{"compound": "WFeRu6", "space_group": "P4/mmm, no. 123", "method": "DFT-PBEsol", "remark": "not the ground state", "longitudinal wave velocity of the polycrystalline aggregate [km s⁻¹]": 6.330, "polycrystalline transverse sound velocity [km s⁻¹]": 3.487, "elastic-constant Debye temperature TD [K]": 487.4}
{"compound": "Ba2CaUO6", "space_group": "Fm-3m, no. 225", "method": "MACE-MPA-0 (machine-learned potential)", "longitudinal wave velocity of the polycrystalline aggregate [km s⁻¹]": 5.020, "polycrystalline transverse sound velocity [km s⁻¹]": 2.729, "elastic-constant Debye temperature TD [K]": 352.9}
{"compound": "Pd3Al", "space_group": "Pm-3m, no. 221", "method": "PET-MAD-S 1.6 (machine-learned potential)", "longitudinal wave velocity of the polycrystalline aggregate [km s⁻¹]": 4.953, "polycrystalline transverse sound velocity [km s⁻¹]": 2.517, "elastic-constant Debye temperature TD [K]": 343.9}
{"compound": "Ta2VFe3", "space_group": "R-3m, no. 166", "method": "DFT-r2SCAN", "remark": "doubtful", "longitudinal wave velocity of the polycrystalline aggregate [km s⁻¹]": 5.278, "polycrystalline transverse sound velocity [km s⁻¹]": 2.973, "elastic-constant Debye temperature TD [K]": 410.9}
{"compound": "Mn5Rh", "space_group": "Cmmm", "method": "DFT-PBEsol", "longitudinal wave velocity of the polycrystalline aggregate [km s⁻¹]": 6.168, "polycrystalline transverse sound velocity [km s⁻¹]": 3.719, "elastic-constant Debye temperature TD [K]": 543.8}
{"compound": "RhPb2", "space_group": "Fm-3m, no. 225", "method": "PET-OMat-S (machine-learned potential)", "longitudinal wave velocity of the polycrystalline aggregate [km s⁻¹]": 2.643, "polycrystalline transverse sound velocity [km s⁻¹]": 0.616, "elastic-constant Debye temperature TD [K]": 71.63}
{"compound": "Co", "space_group": "Pm-3n, no. 223", "method": "PET-OMat-S (machine-learned potential)", "longitudinal wave velocity of the polycrystalline aggregate [km s⁻¹]": 5.339, "polycrystalline transverse sound velocity [km s⁻¹]": 2.387, "elastic-constant Debye temperature TD [K]": 360.2, "experiment": "Co (P63/mmc): transverse speed of sound = 3.04 km/s; Co (hcp, P63/mmc): longitudinal speed of sound = 5730 m/s (293 K); Co (α): Debye temperature = 445 K"}
{"compound": "B1 ZrC", "method": "MACE-MPA-0 (machine-learned potential)", "longitudinal wave velocity of the polycrystalline aggregate [km s⁻¹]": 9.022, "polycrystalline transverse sound velocity [km s⁻¹]": 5.383, "elastic-constant Debye temperature TD [K]": 750.2, "experiment": "longitudinal speed of sound = 8.24 km/s (298 K), Debye temperature = 649 K (NaCl type, calorimetric)"}